Calculated properties

formula  case  theory  remark  calculated band gap Eg of the slab prior to recoil [eV]
bare α-quartz SiO2(0001), closed by siloxane bridges  recoil ejection of O from the surface, kick 50° from the outward normal at a random open azimuth to the O atom, which has 2 O-Si bonds to the surface and is outermost, 1.44 nm² cell at 0 K  DFT (r2SCAN)  on a coarse k-mesh that may miss the band edges  6.59
Si(100)-(2×1), with one H on each dimer atom  recoil ejection of Si from the surface, kick along the outward normal to the Si atom, which has 4 Si-Si bonds to the surface and lies 2.61 Å below the highest atom, 1.18 nm² cell at 0 K  DFT (r2SCAN)  on a coarse k-mesh that may miss the band edges  1.72